Relaxed structures from a DFT study of these cases:
- an O vacancy with added NH near the interface of amorphous HfO2 on amorphous Al2O3
- an O vacancy near the interface of amorphous HfO2 on amorphous Al2O3

They can include metastable forms and reference structures, such as a clean host or a free molecule. Learned potentials proposed many of the starting structures, and made any amorphous part.

A periodic cell (Al52HHf40NO157, charge +2), relaxed in HSE06:
251
Lattice="11 0 0 0 11 0 0 0 23.3476" pbc="T T T"
Al 3.303 7.157 0.036
O 0.754 4.515 0.155
Hf 0.062 6.557 0.213
Hf 4.691 2.307 0.45
Hf 1.167 9.489 0.389
O 9.674 3.092 0.534
O 3.762 5.451 0.541
O 2.4 0.163 0.56
O 7.131 7.258 0.63
Hf 8.175 1.844 0.816
Hf 4.534 9.989 0.956
Hf 8.113 8.929 1.092
O 1.726 7.58 1.222
O 10.108 8.24 1.154
O 4.428 7.803 1.339
O 8.573 10.965 1.453
O 7.513 4.99 1.588
O 0.97 1.929 1.681
Hf 5.41 5.81 1.802
O 6.321 9.792 1.801
O 4.443 1.143 2.013
O 5.095 3.754 1.952
Hf 0.102 3.771 2.13
O 10.28 5.732 2.068
O 0.919 9.771 2.413
O 3.478 9.921 2.645
Hf 2.339 0.681 2.732
O 7.131 1.764 2.667
O 1.697 4.356 3.016
Hf 3.019 7.979 3.088
Hf 10.817 8.07 3.127
O 8.451 8.985 3.158
Hf 8.453 5.262 3.348
Hf 7.367 10.842 3.339
O 4.069 6.285 3.415
O 9.561 3.496 3.515
O 6.661 6.504 3.465
Hf 5.261 2.601 3.659
O 1.39 6.988 3.749
O 3.424 1.8 4.089
O 9.501 6.923 4.236
O 7.067 3.963 4.279
O 8.974 0.462 4.421
O 1.235 0.777 4.408
O 4.444 4.193 4.559
Hf 2.546 5.175 4.569
Hf 7.552 7.952 4.747
O 6.474 9.749 4.836
Hf 8.394 2.418 4.929
O 3.291 8.486 4.979
O 10.865 8.967 4.964
O 6.443 1.551 5.132
Hf 5.727 5.599 5.326
Hf 10.755 10.955 5.392
O 1.837 3.536 5.567
O 7.814 5.983 5.619
O 5.838 7.572 5.865
O 4.164 0.192 6.033
Hf 2.585 1.552 6.005
O 10.276 1.917 6.07
Hf 4.672 9.249 6.095
O 1.363 6.073 6.205
Hf 10.454 7.158 6.228
O 10.125 5.123 6.264
O 8.655 8.512 6.322
O 3.898 5.765 6.533
O 4.226 2.685 6.683
O 8.228 3.106 6.799
O 1.412 10.911 6.769
Hf 0.788 4.161 7.128
O 6.256 4.847 7.135
Hf 5.621 1.251 7.179
Hf 8.31 5.005 7.347
O 9.914 10.575 7.384
O 7.734 0.802 7.473
O 0.822 8.11 7.523
Hf 7.901 9.836 7.586
Hf 2.571 6.956 7.747
O 5.875 10.144 7.721
O 1.602 2.369 7.809
Hf 4.556 4.212 7.947
O 3.714 8.68 7.925
Hf 9.491 1.713 7.955
O 9.377 6.771 8.078
Hf 0.692 9.991 8.348
O 10.128 3.767 8.437
O 2.173 5.016 8.397
O 3.846 0.82 8.55
O 5.905 2.629 8.702
O 0.031 0.789 9.353
O 4.579 5.737 9.439
O 8.428 9.371 9.416
O 7.833 5.041 9.466
Hf 4.313 10.14 9.489
O 3.666 3.249 9.551
Hf 2.203 1.696 9.651
O 2.115 10.403 9.768
O 8.904 2.023 9.897
O 2.511 7.041 9.917
Hf 9.489 7.533 9.917
O 5.809 8.637 10.007
O 0.095 8.662 10.012
Hf 9.395 3.946 10.327
O 5.864 0.203 10.414
O 1.348 3.634 10.533
Hf 2.869 4.925 10.459
N 7.305 4.254 10.604
Hf 5.405 2.379 10.693
Hf 4.541 7.328 10.728
O 10.199 5.876 10.91
Hf 7.197 9.797 11.074
O 3.638 1.368 11.195
H 7.026 5.002 11.232
O 3.591 9.066 11.244
Hf 10.17 0.926 11.272
O 8.292 7.886 11.473
Hf 1.505 9.081 11.461
O 1.182 1.428 11.685
O 4.542 4.007 11.725
O 8.278 0.325 11.804
O 10.153 2.942 11.924
O 5.936 6.609 12.118
O 10.917 10.163 12.134
Al 0.903 3.223 12.186
O 3.375 6.133 12.201
O 6.409 2.104 12.578
Al 10.618 6.134 12.618
Al 2.72 1.229 12.718
O 0.92 7.446 12.718
Al 5.033 5.255 12.844
Al 7.372 7.346 12.921
O 0.736 4.838 13.032
O 6.808 9.148 12.975
O 2.071 10.447 13.24
Al 8.03 1.419 13.259
O 8.906 6.041 13.332
O 2.197 2.905 13.395
O 9.843 0.933 13.584
Al 2.4 6.775 13.578
O 4.174 0.683 13.678
O 6.463 4.573 13.875
Al 0.267 10.769 13.887
Al 5.576 1.623 14.078
O 3.386 8.189 14.075
O 8.591 2.915 14.178
Al 8.186 4.607 14.186
Al 3.542 10.047 14.297
O 6.968 0.547 14.481
O 4.467 5.754 14.502
Al 6.776 9.788 14.624
Al 1.516 4.111 14.677
O 6.745 7.302 14.716
Al 10.176 2.196 14.896
O 0.81 1.224 14.954
Al 4.829 7.55 15.009
O 1.96 5.874 15.062
O 5.128 9.475 15.223
O 10.717 9.695 15.186
O 10.794 3.888 15.301
Al 5.436 4.525 15.328
O 5.23 2.741 15.478
O 8.125 9.249 15.641
O 3.067 10.848 15.814
O 8.356 5.22 15.867
Al 8.118 7.419 15.949
O 2.369 3.229 16.004
Al 2.166 1.379 16.055
O 9.906 7.127 16.13
O 9.531 1.276 16.263
Al 10.211 5.233 16.443
Al 9.252 10.467 16.368
Al 0.002 8.505 16.48
O 4.257 7.281 16.656
Al 2.269 6.296 16.818
O 5.851 4.92 16.991
O 1.576 7.962 17.134
Al 4.269 10.337 17.076
Al 5.505 2.34 17.258
O 0.69 5.56 17.344
O 7.223 2.882 17.428
Al 7.63 4.705 17.442
O 5.341 0.665 17.532
O 7.307 7.173 17.514
O 7.994 0.021 17.645
Al 8.498 1.694 17.599
O 10.312 9.741 17.614
O 2.512 1.567 17.754
Al 2.531 3.401 17.798
Al 5.55 7.593 17.819
O 3.165 5.181 17.904
O 9.555 4.426 17.951
O 5.453 9.303 17.977
O 2.895 10.092 18.233
O 4.392 3.171 18.444
Al 4.859 4.979 18.523
Al 2.059 8.671 18.7
Al 6.74 10.335 18.654
O 1.142 3.557 18.93
Al 0.155 5.064 19.029
O 9.138 2.084 19.16
O 7.618 5.17 19.16
O 5.268 6.591 19.202
Al 10.655 10.409 19.231
Al 2.645 0.533 19.28
Al 7.963 7.041 19.313
O 0.819 0.671 19.535
O 9.682 6.954 19.517
O 7.535 8.919 19.489
Al 8.816 3.867 19.638
O 0.631 9.02 19.671
O 1.09 6.287 19.964
O 3.018 7.949 19.961
O 6.673 0.457 20.121
Al 0.957 2.337 20.202
O 2.712 2.02 20.301
O 5.328 4.455 20.305
Al 3.945 3.227 20.433
O 9.427 10.795 20.401
Al 8.251 1.287 20.545
Al 10.973 7.59 20.46
O 10.284 4.242 20.558
O 3.753 10.67 20.554
Al 2.665 6.338 20.795
O 7.827 3.056 20.883
Al 5.708 6.121 21.01
O 7.227 7.045 21.027
O 2.951 4.558 21.129
Al 7.207 8.791 21.212
Al 3.941 8.914 21.166
Al 5.257 0.334 21.274
O 5.045 2.273 21.452
O 5.616 9.407 21.591
Al 6.377 3.508 21.667
O 4.295 6.986 21.728
O 0.462 2.415 21.921
Al 9.539 10.645 22.147
O 0.073 8.097 22.168
O 8.49 1.038 22.318
Al 10.376 3.868 22.368
O 6.389 5.122 22.433
O 1.933 6.359 22.448
O 8.381 9.326 22.434
O 9.451 5.537 22.734
O 3.094 8.966 22.817
Al 2.507 4.569 22.912
O 0.075 10.951 22.911
O 5.161 0.422 23.046
O 2.816 2.807 23.241
Al 1.331 1.549 23.289
O 6.627 2.733 23.314
Al 7.792 5.746 23.328

A periodic cell (Al52HHf40NO157, charge +2), relaxed in HSE06:
251
Lattice="11 0 0 0 11 0 0 0 23.3476" pbc="T T T"
Al 3.316 7.152 0.037
O 0.759 4.489 0.148
Hf 0.065 6.523 0.255
Hf 1.202 9.463 0.32
Hf 4.698 2.251 0.437
O 9.674 3.066 0.505
O 3.777 5.44 0.539
O 2.437 0.13 0.572
O 7.115 7.228 0.636
Hf 8.173 1.823 0.792
Hf 8.065 8.915 1.049
Hf 4.497 9.985 1.025
O 10.056 8.202 1.142
O 1.782 7.597 1.188
O 4.406 7.821 1.368
O 8.582 10.961 1.462
O 7.479 4.961 1.584
O 0.965 1.893 1.665
Hf 5.386 5.778 1.815
O 6.319 9.794 1.781
O 5.075 3.712 1.944
O 4.422 1.087 2.019
O 10.189 5.602 2.014
Hf 0.043 3.715 2.11
O 0.893 9.852 2.334
O 7.083 1.753 2.634
Hf 2.324 0.68 2.744
O 3.467 9.889 2.808
O 1.676 4.366 2.918
Hf 2.909 7.956 3.109
Hf 10.666 8.348 3.125
O 8.444 9.016 3.137
Hf 8.46 5.258 3.315
Hf 7.388 10.863 3.317
O 3.947 6.267 3.352
O 9.533 3.464 3.52
O 6.61 6.452 3.483
O 1.183 7.187 3.637
Hf 5.274 2.574 3.653
O 3.425 1.831 4.093
O 9.436 6.973 4.16
O 7.077 3.973 4.327
O 1.226 0.823 4.416
O 8.935 0.516 4.472
O 4.498 4.196 4.534
Hf 2.583 5.046 4.466
Hf 7.479 7.945 4.707
O 6.348 9.732 4.689
Hf 8.366 2.47 5.01
O 10.76 9.135 4.967
O 6.431 1.572 5.185
O 3.171 8.208 5.257
Hf 5.766 5.548 5.446
Hf 10.738 0.089 5.462
O 1.813 3.507 5.521
O 7.807 6.036 5.667
O 5.765 7.561 5.826
O 1.343 6.063 5.885
O 4.149 0.246 6.044
Hf 2.585 1.619 6.039
Hf 4.688 9.32 6.023
O 10.244 2.022 6.124
Hf 10.44 7.223 6.101
O 10.098 5.137 6.169
O 8.567 8.606 6.237
O 3.897 5.619 6.557
O 1.395 0.032 6.807
O 4.256 2.768 6.781
O 8.162 3.162 6.879
Hf 0.725 4.245 7.038
Hf 5.6 1.292 7.245
Hf 2.619 7.141 7.155
O 6.311 4.982 7.339
O 0.854 8.219 7.29
Hf 8.39 5.1 7.398
O 9.886 10.644 7.421
O 7.685 0.85 7.613
Hf 7.917 9.863 7.605
O 5.873 10.125 7.622
O 1.605 2.505 7.808
O 9.531 6.917 7.909
O 3.694 8.747 7.858
Hf 9.446 1.779 8.028
Hf 4.628 4.229 8.156
O 1.709 5.529 8.319
O 10.101 3.855 8.396
Hf 0.681 9.989 8.367
O 3.881 0.872 8.6
O 5.851 2.687 8.861
O 0.07 0.836 9.35
O 4.246 5.916 9.418
O 8.394 9.292 9.4
O 8.217 5.673 9.478
Hf 4.313 10.081 9.459
Hf 2.193 1.746 9.625
O 3.344 3.513 9.583
O 2.147 10.399 9.734
Hf 9.473 7.461 9.879
O 0.072 8.7 9.92
O 8.985 2.105 9.969
O 5.767 8.556 10.007
Hf 2.373 5.266 10.211
O 5.898 0.102 10.373
Hf 9.68 4.008 10.39
O 2.332 7.318 10.383
O 1.024 3.757 10.496
N 7.794 4.727 10.489
Hf 5.465 2.193 10.839
H 6.841 4.916 10.761
O 10.452 5.984 10.941
Hf 4.458 7.338 10.873
Hf 7.213 9.7 11.083
O 3.648 1.445 11.205
Hf 10.21 0.907 11.3
O 3.679 9.196 11.291
Hf 1.567 9.009 11.403
O 8.336 7.851 11.486
O 1.24 1.478 11.646
O 5.172 3.959 11.585
O 8.323 0.249 11.781
O 10.174 2.913 12.035
O 10.968 10.147 12.101
Al 0.937 3.244 12.207
O 3.385 5.861 12.19
O 5.91 6.642 12.179
O 6.493 1.927 12.644
Al 2.74 1.207 12.735
Al 10.682 6.191 12.688
Al 5.129 5.169 12.804
O 0.97 7.465 12.845
Al 7.419 7.283 12.923
O 6.854 9.099 12.993
O 0.779 4.85 13.072
O 2.112 10.426 13.234
Al 8.094 1.297 13.308
O 2.262 2.912 13.378
O 8.967 6.019 13.362
O 9.879 0.848 13.603
Al 2.451 6.658 13.556
O 4.221 0.638 13.662
O 6.549 4.522 13.901
Al 0.319 10.692 13.869
O 3.476 8.096 13.982
Al 5.645 1.505 14.15
O 8.629 2.829 14.226
Al 8.266 4.539 14.186
Al 3.585 9.983 14.26
O 4.524 5.66 14.476
O 7.038 0.439 14.558
Al 1.571 4.077 14.695
O 6.788 7.265 14.729
Al 6.821 9.675 14.66
O 0.873 1.187 14.911
Al 10.232 2.138 14.898
Al 4.873 7.457 14.973
O 2.035 5.817 15.086
O 5.149 9.409 15.224
O 10.769 9.649 15.191
O 10.844 3.836 15.307
Al 5.496 4.452 15.321
O 5.287 2.665 15.498
O 8.185 9.168 15.671
O 3.111 10.792 15.791
O 8.412 5.178 15.87
Al 8.178 7.336 15.948
Al 2.21 1.322 16.045
O 2.419 3.17 16.004
O 9.968 7.068 16.134
O 9.62 1.221 16.285
Al 10.267 5.186 16.448
Al 9.3 10.413 16.372
Al 0.052 8.451 16.474
O 4.285 7.203 16.628
Al 2.337 6.251 16.826
O 5.888 4.859 16.99
O 1.622 7.912 17.14
Al 4.304 10.268 17.053
Al 5.56 2.278 17.278
O 0.747 5.508 17.35
O 7.275 2.836 17.44
Al 7.669 4.672 17.442
O 5.39 0.593 17.537
O 7.345 7.096 17.508
Al 8.562 1.655 17.596
O 10.358 9.681 17.618
O 8.039 10.988 17.639
O 2.545 1.511 17.748
Al 2.567 3.346 17.797
Al 5.583 7.525 17.792
O 3.205 5.12 17.922
O 9.599 4.395 17.961
O 5.486 9.235 17.951
O 2.931 10.042 18.222
O 4.434 3.107 18.45
Al 4.899 4.919 18.522
Al 6.753 10.308 18.618
Al 2.088 8.629 18.702
O 1.173 3.504 18.93
Al 0.197 5.015 19.026
O 9.184 2.05 19.166
O 7.648 5.128 19.165
O 5.298 6.542 19.19
Al 10.684 10.356 19.229
Al 2.677 0.484 19.271
Al 7.992 7.004 19.305
O 0.848 0.619 19.532
O 9.704 6.939 19.534
O 7.567 8.89 19.452
Al 8.844 3.83 19.637
O 0.669 8.979 19.69
O 1.113 6.245 19.973
O 3.05 7.903 19.957
O 6.695 0.422 20.108
Al 0.981 2.283 20.196
O 2.734 1.973 20.301
O 5.345 4.412 20.306
Al 3.96 3.184 20.437
O 9.451 10.757 20.392
Al 8.269 1.25 20.53
Al 0.002 7.549 20.476
O 3.775 10.632 20.544
O 10.306 4.22 20.556
Al 2.688 6.299 20.801
O 7.845 3.014 20.876
Al 5.732 6.092 20.998
O 7.246 7.025 21.015
O 2.975 4.52 21.141
Al 7.236 8.773 21.167
Al 3.977 8.877 21.151
Al 5.281 0.282 21.272
O 5.059 2.229 21.46
O 5.651 9.379 21.546
Al 6.391 3.476 21.651
O 4.321 6.957 21.731
O 0.484 2.391 21.914
Al 9.563 10.619 22.133
O 0.105 8.076 22.19
O 8.502 1.001 22.311
Al 10.4 3.854 22.349
O 6.419 5.091 22.41
O 8.391 9.306 22.418
O 1.946 6.33 22.454
O 9.463 5.532 22.726
O 3.126 8.959 22.795
Al 2.517 4.547 22.918
O 0.107 10.94 22.878
O 5.16 0.359 23.054
O 2.83 2.779 23.248
Al 1.351 1.522 23.279
O 6.624 2.706 23.305
Al 7.797 5.72 23.327

A periodic cell (Al52HHf40NO157, charge +1, net moment 1 μB), relaxed in HSE06:
251
Lattice="11 0 0 0 11 0 0 0 23.3476" pbc="T T T"
Al 3.299 7.173 0.051
O 0.747 4.527 0.155
Hf 0.041 6.567 0.232
Hf 4.685 2.295 0.449
Hf 1.163 9.52 0.365
O 2.392 0.186 0.534
O 9.663 3.1 0.531
O 3.752 5.465 0.543
O 7.112 7.263 0.626
Hf 8.157 1.856 0.8
Hf 4.512 10.003 0.992
O 10.05 8.242 1.128
Hf 8.067 8.951 1.072
O 1.679 7.616 1.25
O 4.404 7.822 1.359
O 8.565 10.987 1.427
O 7.481 4.991 1.598
O 0.975 1.958 1.677
Hf 5.382 5.811 1.835
O 6.31 9.81 1.805
O 4.408 1.115 1.998
O 5.066 3.745 1.954
O 10.227 5.69 2.03
Hf 0.077 3.784 2.144
O 0.841 9.883 2.358
O 7.062 1.764 2.602
Hf 2.336 0.717 2.732
O 3.402 9.917 2.654
O 1.657 4.402 3.051
Hf 2.953 7.98 3.13
Hf 10.733 8.244 3.098
O 8.481 9.041 3.136
Hf 8.456 5.286 3.351
O 3.97 6.27 3.366
Hf 7.381 10.887 3.351
O 9.549 3.504 3.52
O 6.619 6.496 3.47
Hf 5.292 2.611 3.67
O 1.255 7.122 3.828
O 3.459 1.823 4.094
O 9.496 6.98 4.172
O 7.083 3.961 4.301
O 8.992 0.525 4.416
O 1.274 0.813 4.424
O 4.505 4.228 4.569
Hf 2.609 5.118 4.59
Hf 7.562 7.979 4.723
O 6.401 9.744 4.727
Hf 8.417 2.466 4.997
O 3.324 8.457 5.007
O 10.841 9.079 4.952
O 6.487 1.544 5.114
Hf 10.775 0.041 5.425
Hf 5.808 5.591 5.416
O 1.903 3.51 5.595
O 7.873 6.006 5.56
O 5.879 7.574 5.882
O 4.205 0.2 6.036
Hf 2.638 1.552 6.041
O 10.315 1.978 6.089
O 10.262 5.115 6.147
Hf 10.744 7.173 6.059
Hf 4.719 9.255 6.094
O 1.516 6.041 6.203
O 8.597 8.641 6.242
O 4.012 5.73 6.61
O 4.305 2.706 6.71
O 8.29 3.198 6.836
O 1.425 10.949 6.788
Hf 5.662 1.244 7.207
Hf 0.844 4.158 7.162
O 6.404 4.906 7.224
Hf 8.514 5.149 7.308
O 7.777 0.855 7.428
O 1.06 8.177 7.391
O 9.942 10.617 7.401
Hf 7.956 9.873 7.587
O 5.933 10.16 7.701
O 1.645 2.374 7.825
Hf 2.687 6.951 7.784
O 9.718 6.961 7.806
Hf 9.521 1.769 7.978
Hf 4.707 4.2 8.017
O 3.825 8.671 7.962
Hf 0.684 9.95 8.345
O 2.176 5.033 8.441
O 10.155 3.818 8.467
O 3.881 0.812 8.557
O 5.979 2.616 8.741
O 8.269 5.599 9.321
O 0.04 0.822 9.36
O 8.433 9.285 9.394
O 4.628 5.725 9.492
Hf 4.319 10.14 9.531
O 3.726 3.229 9.562
Hf 2.212 1.686 9.672
O 2.101 10.39 9.747
Hf 9.401 7.336 9.805
O 8.875 2.055 9.877
O 2.557 7.044 9.932
O 0.091 8.57 9.925
O 5.803 8.643 10.057
Hf 9.213 4.03 10.315
O 5.893 0.185 10.425
Hf 2.906 4.894 10.476
O 1.437 3.576 10.551
Hf 5.428 2.326 10.745
Hf 4.531 7.337 10.773
N 7.129 3.88 10.919
O 10.276 5.835 10.92
H 6.765 4.825 11.053
Hf 7.253 9.749 11.062
Hf 10.152 0.976 11.249
O 3.612 1.301 11.213
O 3.554 9.065 11.261
Hf 1.435 9.034 11.394
O 8.313 7.846 11.455
O 1.145 1.422 11.715
O 8.275 0.326 11.796
O 4.474 3.955 11.788
O 10.137 3.015 11.856
O 5.928 6.572 12.138
O 10.896 10.157 12.082
Al 0.886 3.231 12.178
O 3.369 6.124 12.221
Al 10.618 6.12 12.612
Al 2.686 1.201 12.735
O 6.367 2.017 12.652
O 0.899 7.442 12.729
Al 5.018 5.219 12.862
Al 7.386 7.309 12.895
O 0.75 4.838 13.05
O 6.84 9.116 12.969
Al 8.006 1.38 13.275
O 8.895 6.001 13.32
O 2.036 10.433 13.26
O 2.161 2.879 13.416
O 9.848 0.941 13.56
Al 2.369 6.761 13.576
O 4.139 0.654 13.711
O 6.445 4.531 13.898
Al 0.255 10.751 13.853
Al 5.555 1.551 14.141
O 3.363 8.162 14.09
O 8.581 2.887 14.181
Al 8.169 4.576 14.182
Al 3.504 10.017 14.303
O 6.973 0.491 14.525
O 4.458 5.722 14.524
Al 6.769 9.727 14.624
Al 1.508 4.096 14.676
O 6.737 7.287 14.712
Al 10.174 2.179 14.892
O 0.789 1.197 14.973
Al 4.811 7.519 15.008
O 1.949 5.862 15.073
O 5.113 9.443 15.216
O 10.687 9.683 15.164
O 10.783 3.873 15.306
Al 5.416 4.484 15.342
O 5.213 2.699 15.517
O 8.113 9.215 15.662
O 3.049 10.82 15.833
O 8.342 5.206 15.864
Al 8.107 7.387 15.943
O 2.355 3.214 16.012
Al 2.152 1.361 16.058
O 9.898 7.11 16.124
O 9.514 1.265 16.256
Al 10.203 5.22 16.44
Al 9.232 10.456 16.357
Al 10.986 8.499 16.461
O 4.234 7.261 16.661
Al 2.26 6.288 16.819
O 5.831 4.899 17.001
O 1.558 7.957 17.132
Al 4.247 10.318 17.09
Al 5.494 2.319 17.291
O 7.21 2.872 17.448
Al 7.613 4.704 17.444
O 0.675 5.557 17.352
O 7.291 7.144 17.509
O 7.981 0.019 17.641
O 5.331 0.639 17.561
Al 8.493 1.688 17.595
O 10.304 9.739 17.601
O 2.499 1.554 17.76
Al 2.511 3.389 17.802
Al 5.534 7.573 17.813
O 3.146 5.166 17.91
O 9.537 4.422 17.95
O 5.434 9.281 17.974
O 2.876 10.082 18.25
O 4.373 3.157 18.46
Al 4.838 4.967 18.53
Al 6.714 10.337 18.637
Al 2.033 8.662 18.702
O 1.118 3.552 18.929
Al 0.136 5.066 19.033
O 9.143 2.075 19.154
O 7.602 5.166 19.163
O 5.245 6.582 19.201
Al 10.633 10.403 19.222
Al 2.623 0.529 19.291
Al 7.952 7.035 19.305
O 0.796 0.666 19.538
O 9.672 6.941 19.512
O 7.532 8.92 19.461
Al 8.799 3.859 19.632
O 0.605 9.012 19.668
O 1.073 6.282 19.979
O 2.994 7.949 19.968
O 6.655 0.451 20.112
Al 0.927 2.336 20.202
O 2.682 2.021 20.307
O 5.299 4.455 20.311
Al 3.914 3.226 20.447
O 9.404 10.786 20.391
Al 8.231 1.282 20.529
Al 10.953 7.585 20.467
O 10.262 4.236 20.558
O 3.726 10.675 20.563
O 7.787 3.042 20.846
Al 2.647 6.345 20.812
Al 5.697 6.125 21.008
O 7.21 7.058 21.007
O 2.928 4.565 21.139
Al 7.195 8.803 21.182
Al 3.926 8.915 21.167
Al 5.242 0.327 21.273
O 5.023 2.267 21.449
O 5.604 9.409 21.552
Al 6.355 3.51 21.653
O 4.285 6.992 21.73
O 0.453 2.43 21.924
Al 9.519 10.653 22.14
O 0.056 8.101 22.168
O 8.479 1.053 22.299
Al 10.368 3.883 22.374
O 6.397 5.127 22.41
O 8.35 9.342 22.419
O 1.924 6.382 22.468
O 9.435 5.546 22.727
O 3.088 8.973 22.821
Al 2.497 4.584 22.924
O 0.061 10.962 22.883
O 5.159 0.408 23.045
O 2.818 2.822 23.24
Al 1.333 1.576 23.287
O 6.607 2.744 23.295
Al 7.777 5.743 23.345
